{"compound": "tetragonal TiAlN2", "space_group": "I41/amd", "system": "substitutional beryllium impurity at the nitrogen site, ordered alloy", "method": "PBEsol on r²SCAN geometries", "remark": "not checked against measurements", "Be impurity formation energy, referenced to bulk Be and N2 [eV]": 6.89}
{"compound": "orthorhombic dinickel silicide", "space_group": "Pnma", "system": "substitutional lanthanum impurity at the nickel site, lowest of the nonequivalent sites, elemental-reference or zero-vacancy-energy bounds for the rich limits, equilibrium with other compounds disregarded", "method": "RPBE on r²SCAN geometries", "remark": "not checked against measurements", "defect formation energy of dissolved La, Ni-rich chemical potentials, bulk La reference [eV]": 3.77, "defect formation energy of dissolved La, Si-rich chemical potentials, bulk La reference [eV]": 3.00}
{"compound": "hexagonal tantalum nitride", "space_group": "P-62m", "system": "substitutional iron impurity at the tantalum site, most stable of the symmetry-inequivalent sites", "method": "PBEsol on r²SCAN geometries", "remark": "not checked against measurements; may not be converged with the cell's size", "defect formation energy of dissolved Fe, chemical potentials fixed by bulk Fe and bulk Ta [eV]": 2.54}
{"compound": "single interstitial Zn atom in a-Ta50C25N25", "system": "relaxed from the largest voids, site-averaged", "method": "PBEsol on r²SCAN geometries", "remark": "not checked against measurements; a learned potential made the glass", "incorporation energy with respect to bulk Zn [eV]": 0.73}
{"compound": "TaSi2", "space_group": "P6222", "system": "Ir on Ta's site, rich limits set by the pure elements or spontaneous vacancies, ignoring other compounds", "method": "RPBE on r²SCAN geometries", "remark": "not checked against measurements", "defect formation energy of dissolved Ir, Ta-rich chemical potentials, bulk Ir reference [eV]": 1.24, "defect formation energy of dissolved Ir, Si-rich chemical potentials, bulk Ir reference [eV]": -0.09}
{"compound": "trigonal ditungsten carbide", "space_group": "P-31m", "system": "substitutional indium impurity at the carbon site, lowest of the nonequivalent sites, elemental-reference or zero-vacancy-energy bounds for the rich limits, equilibrium with other compounds disregarded", "method": "optB86b-vdW on r²SCAN geometries", "remark": "not checked against measurements", "defect formation energy of dissolved In, W-rich chemical potentials, bulk In reference [eV]": 7.18, "defect formation energy of dissolved In, C-rich chemical potentials, bulk In reference [eV]": 7.34}
{"compound": "tetragonal ditungsten nitride", "space_group": "I41/amd", "system": "substitutional nickel impurity at the nitrogen site", "method": "optB86b-vdW on r²SCAN geometries", "remark": "not checked against measurements; the host's order may not be its lowest", "Ni impurity formation energy, referenced to bulk Ni and N2 [eV]": 3.92}
{"compound": "OSG network (SiCOH) of composition Si22C22O33H66 with as many CH3 groups as silicon atoms", "system": "one Cl2 molecule, lowest-energy solute site in one amorphous cell, centred 2.2 Å from the nearest atom of the solute-free host, minimum solute–host separation r(Cl–O) = 2.58 Å", "method": "rev-vdW-DF2 on r²SCAN+rVV10 geometries", "remark": "not checked against measurements; the glass is a bond-switching model; for the intact gas, which may also react with the glass", "incorporation energy relative to the isolated gas species (negative if bound) [eV]": -0.31}
{"compound": "single interstitial La atom in a-GeO2", "system": "charge state q = 0, lowest-energy site per supercell, averaged over supercells", "method": "HSE06 on r²SCAN geometries", "remark": "not checked against measurements; a learned potential made the glass; charge or spin leaves the guest in some cells", "E_sol vs. isolated La atom [eV]": -8.42}
{"compound": "hexagonal molybdenum monocarbide", "space_group": "P-6m2", "system": "substitutional gold impurity at the carbon site", "method": "optB86b-vdW on r²SCAN geometries", "remark": "not checked against measurements", "defect formation energy of dissolved Au, carbon chemical potential from diamond, Au from its bulk [eV]": 8.40}
{"compound": "amorphous SiBCN with 8 at.% H (Si28B24N54C8H10 model)", "system": "one Xe atom, lowest-energy solute site in one amorphous cell, centred 2.68 Å from the nearest atom of the solute-free host, minimum solute–host separation r(Xe–H) = 2.74 Å", "method": "rev-vdW-DF2 on r²SCAN+rVV10 geometries", "remark": "not checked against measurements; the glass is a bond-switching model; bonds of the glass change; counted from a lower form of the glass", "incorporation energy relative to the isolated gas species (negative if bound) [eV]": 0.38}
{"compound": "single interstitial Ta atom in a-W64B20N16", "system": "relaxed from the largest voids, site-averaged", "method": "PBEsol on r²SCAN geometries", "remark": "not checked against measurements; a learned potential made the glass", "incorporation energy with respect to bulk Ta [eV]": 0.27}
{"compound": "single interstitial Co atom in a-Si4O5N2", "system": "total charge +1, E_F halfway between the band edges, sample mean over cells with the metal at each cell's lowest-energy site", "method": "HSE06 on r²SCAN geometries", "remark": "not checked against measurements; a learned potential made the glass", "E_sol vs. isolated Co atom [eV]": -2.16}
{"compound": "single interstitial Rh atom in a-TeO2", "system": "total charge +1, E_F halfway between the band edges, sample mean over cells with the metal at each cell's lowest-energy site", "method": "HSE06 on r²SCAN geometries", "remark": "not checked against measurements; a learned potential made the glass", "E_sol vs. isolated Rh atom [eV]": -3.83}
{"compound": "extra Mo atom in densified amorphous SiO2", "system": "total charge +3, E_F halfway between the band edges, sample mean over cells with the metal at each cell's lowest-energy site", "method": "PBEsol on r²SCAN geometries", "remark": "not checked against measurements; the glass is a bond-switching model", "incorporation energy with respect to bulk Mo [eV]": 7.07, "E_sol vs. isolated Mo atom [eV]": -0.05}
{"compound": "single interstitial Mo atom in a-Al3O3N", "system": "total charge +2, E_F halfway between the band edges, sample mean over cells with the metal at each cell's lowest-energy site", "method": "r²SCAN+rVV10 on r²SCAN geometries", "remark": "not checked against measurements; a learned potential made the glass", "incorporation energy with respect to bulk Mo [eV]": 3.06, "E_sol vs. isolated Mo atom [eV]": -2.92}
{"compound": "single interstitial Sb atom in a-La2O3", "system": "total charge +2, E_F halfway between the band edges, sample mean over cells with the metal at each cell's lowest-energy site", "method": "r²SCAN+rVV10 on r²SCAN geometries", "remark": "not checked against measurements; a learned potential made the glass; the glass settled further in some cells", "incorporation energy with respect to bulk Sb [eV]": -0.11, "E_sol vs. isolated Sb atom [eV]": -2.90}
{"compound": "Y2O3 in non-crystalline form", "system": "one H2 molecule, lowest-energy solute site in one amorphous cell, centred 2.28 Å from the nearest atom of the solute-free host, minimum solute–host separation r(H–O) = 2.05 Å", "method": "r²SCAN+rVV10", "remark": "not checked against measurements; a learned potential made the glass; for the intact gas, which may also react with the glass", "incorporation energy relative to the isolated gas species (negative if bound) [eV]": 0.08, "solution-energy zero-point correction ΔE_ZPE [eV]": 0.16}
{"compound": "cubic cobalt monosilicide", "space_group": "P213", "system": "bromine trapped by the silicon vacancy, Br neighboring 7 Co and 6 Si, vacancy creation included, reference states: Br2(g) for added Br, elemental silicon for removed Si", "method": "r²SCAN+rVV10 on rescaled r²SCAN geometries", "remark": "not checked against measurements", "solution energy without ZPE correction [eV]": 5.49, "energy of solution corrected for zero-point vibrations using r2SCAN frequencies [eV]": 5.52}
{"compound": "interstitial Y atom in hydrogenated amorphous silicon containing 10 at.% hydrogen", "system": "charge state q = 0, lowest-energy site per supercell, averaged over supercells", "method": "r²SCAN+rVV10 on r²SCAN geometries", "remark": "not checked against measurements; a learned potential made the glass; charge or spin leaves the guest in some cells; the glass settled further in some cells", "incorporation energy with respect to bulk Y [eV]": -1.31, "E_sol vs. isolated Y atom [eV]": -5.65}
{"compound": "orthorhombic titanium disilicide", "space_group": "Fddd", "system": "substitutional potassium impurity at the silicon site", "method": "optB86b-vdW on r²SCAN geometries", "remark": "not checked against measurements", "defect formation energy of dissolved K, chemical potentials fixed by bulk K and bulk Si [eV]": 5.19}
{"compound": "NiAl", "space_group": "Pm-3m", "system": "Bi on Al's site, rich limits set by the pure elements or spontaneous vacancies, ignoring other compounds", "method": "RPBE on r²SCAN geometries", "remark": "not checked against measurements", "defect formation energy of dissolved Bi, Ni-rich chemical potentials, bulk Bi reference [eV]": 2.15, "defect formation energy of dissolved Bi, Al-rich chemical potentials, bulk Bi reference [eV]": 3.19}
{"compound": "hexagonal tungsten carbide", "space_group": "P-6m2", "system": "substitutional tin impurity at the carbon site", "method": "r²SCAN", "remark": "not checked against measurements", "defect formation energy of dissolved Sn, carbon chemical potential from diamond, Sn from its bulk [eV]": 9.97}
{"compound": "TiN", "space_group": "Fm-3m", "system": "Sc on Ti's site", "method": "PBEsol on r²SCAN geometries", "remark": "not checked against measurements", "defect formation energy of dissolved Sc, chemical potentials fixed by bulk Sc and bulk Ti [eV]": -0.22}
{"compound": "hexagonal titanium silicon carbide", "space_group": "P63/mmc", "system": "substitutional vanadium impurity at the titanium site, most stable of the symmetry-inequivalent sites", "method": "PBEsol on r²SCAN geometries", "remark": "not checked against measurements", "defect formation energy of dissolved V, chemical potentials fixed by bulk V and bulk Ti [eV]": 0.59}
{"compound": "hexagonal niobium disilicide", "space_group": "P6222", "system": "substitutional vanadium impurity at the niobium site, element-rich limits at μ_i = μ_i(pure element) or where a vacancy formation energy reaches zero, other compounds neglected", "method": "RPBE on r²SCAN geometries", "remark": "not checked against measurements", "defect formation energy of dissolved V, Nb-rich chemical potentials, bulk V reference [eV]": 0.46, "defect formation energy of dissolved V, Si-rich chemical potentials, bulk V reference [eV]": -1.11}
{"compound": "MoN", "space_group": "Pnma", "system": "Cr on Mo's site, rich limits set by the pure elements or spontaneous vacancies, ignoring other compounds", "method": "optB86b-vdW on r²SCAN geometries", "remark": "not checked against measurements; the perfect host can distort, which makes this less sure", "defect formation energy of dissolved Cr, Mo-rich chemical potentials, bulk Cr reference [eV]": 0.13, "defect formation energy of dissolved Cr, N-rich chemical potentials, bulk Cr reference [eV]": -0.94}
{"compound": "cubic platinum dialuminide", "space_group": "Fm-3m", "system": "iodine trapped by the aluminum vacancy, I coordination: 4 Pt + 6 Al, vacancy E_f included, I ref.: HI with H2 evolved, Al ref.: pure element", "method": "r²SCAN+rVV10 on rescaled r²SCAN geometries", "remark": "not checked against measurements", "solution energy without ZPE correction [eV]": 2.96, "energy of solution corrected for zero-point vibrations using r2SCAN frequencies [eV]": 2.98}
{"compound": "hexagonal osmium", "space_group": "P63/mmc", "system": "carbon in an interstitial position, ground-state site, C–Os coordination number 6, carbon uptake from CH4 with H2 evolution", "method": "RPBE on rescaled r²SCAN geometries", "remark": "the same calculation in r2SCAN missed its lab check on heats of solution", "solution energy without ZPE correction [eV]": 4.37, "energy of solution corrected for zero-point vibrations using r2SCAN frequencies [eV]": 3.84}
{"compound": "Rh", "space_group": "Fm-3m", "system": "Sb on Rh's site", "method": "r²SCAN", "remark": "not checked against measurements", "heat of solution of Sb from bulk antimony [eV]": -0.57}
{"compound": "cubic rhodium aluminide", "space_group": "Pm-3m", "system": "substitutional tin impurity at the rhodium site", "method": "PBEsol on r²SCAN geometries", "remark": "not checked against measurements; may not be converged with the cell's size", "defect formation energy of dissolved Sn, chemical potentials fixed by bulk Sn and bulk Rh [eV]": 4.79}
{"compound": "cubic niobium carbide", "space_group": "Fm-3m", "system": "substitutional nickel impurity at the carbon site", "method": "RPBE on r²SCAN geometries", "remark": "not checked against measurements; the ideal crystal is unstable in this method", "defect formation energy of dissolved Ni, carbon chemical potential from diamond, Ni from its bulk [eV]": 1.83}